Relaxed structures from a DFT study of the reaction Si2Cl6* → SiCl2SiCl3* + Cl* on Ni-terminated δ-Ni2Si(100) (axes b < a < c) precovered with 13.4 Si per nm²

They can include metastable forms and reference structures, such as a clean host or a free molecule. Learned potentials proposed many of the starting structures, and made any amorphous part.

A slab (Ni48Si38), relaxed in rev-vdW-DF2 with the first 32 atoms held:
86
Lattice="10.2355 0 0 -0.551 10.2207 0 0 0 30" pbc="T T F"
Ni 0.311 1.679 6
Ni 7.85 4.234 6
Ni 5.154 6.789 6
Ni 2.457 9.344 6
Ni 4.737 0.949 6.646
Ni 2.041 3.504 6.646
Ni 9.58 6.059 6.646
Ni 6.883 8.614 6.646
Si 9.008 0.055 6.872
Si 6.311 2.61 6.872
Si 3.615 5.165 6.872
Si 0.918 7.72 6.872
Si 2.542 1.332 7.232
Si -0.155 3.887 7.232
Si 7.384 6.443 7.232
Si 4.687 8.998 7.232
Ni 8.507 2.226 7.459
Ni 5.81 4.782 7.459
Ni 3.114 7.337 7.459
Ni 0.417 9.892 7.459
Ni 6.777 0.401 8.104
Ni 4.081 2.956 8.104
Ni 1.384 5.511 8.104
Ni 8.923 8.067 8.104
Ni 0.762 2.154 8.508
Ni 8.3 4.709 8.508
Ni 5.604 7.264 8.508
Ni 2.907 9.819 8.508
Ni 9.268 0.329 9.154
Ni 6.571 2.884 9.154
Ni 3.874 5.439 9.154
Ni 1.178 7.994 9.154
Si 5 1.223 9.3
Si 2.301 3.781 9.299
Si 9.842 6.334 9.3
Si 7.143 8.891 9.3
Si 8.765 2.5 9.735
Si 6.077 5.063 9.689
Si 3.372 7.609 9.735
Si 0.684 10.174 9.688
Ni 2.809 1.615 9.906
Ni 0.101 4.158 9.922
Ni 7.652 6.725 9.907
Ni 4.944 9.268 9.922
Ni 7.236 0.886 10.604
Ni 1.843 5.995 10.604
Ni 4.576 3.479 10.658
Ni 9.418 8.589 10.657
Ni 0.278 1.582 11.087
Ni 7.755 4.196 11.09
Ni 5.121 6.692 11.09
Ni 2.362 9.306 11.087
Ni 4.696 0.938 11.568
Ni 2.032 3.461 11.568
Ni 9.538 6.047 11.569
Ni 6.874 8.572 11.568
Si 6.244 2.553 12.006
Si 3.562 5.094 12.005
Si 0.851 7.664 12.003
Si 8.404 10.206 12.003
Si 2.477 1.263 12.129
Si 7.319 6.374 12.13
Si -0.183 3.856 12.172
Si 4.658 8.968 12.172
Ni 8.507 2.224 12.464
Ni 3.111 7.337 12.462
Ni 5.786 4.756 12.726
Ni 0.392 9.865 12.724
Ni 6.727 0.35 13.049
Ni 1.336 5.458 13.049
Ni 3.937 2.804 13.233
Ni 8.778 7.913 13.234
Si 0.094 1.508 13.934
Si 7.694 4.009 13.93
Si 4.937 6.623 13.927
Si 2.298 9.117 13.933
Si 4.567 0.712 14.064
Si 1.815 3.321 14.063
Si 9.413 5.823 14.063
Si 6.657 8.435 14.063
Si 8.015 1.71 14.699
Si 2.625 6.817 14.698
Si 5.142 4.078 14.847
Si -0.248 9.188 14.846
Si 6.462 0.068 15.469
Si 1.069 5.179 15.469
